DFT results

crystal	symmetry	case	method	DMFT gap in the paramagnetic phase [eV]	DMFT mass enhancement	Sommerfeld coefficient γ per formula unit from DMFT [mJ/(mol K²)]	max. long-lived local moment m_z (DMFT, PM phase) [μB]	maximum root-mean-square z component of the instantaneous local moment in DMFT [μB]
Ti3Mn3H	Fd-3m	double counting: fixed, kelvin: 600	PBEsol+DMFT at 600 K with a fixed double counting, paramagnetic	0.0	1.7	42.1	0.9	2.30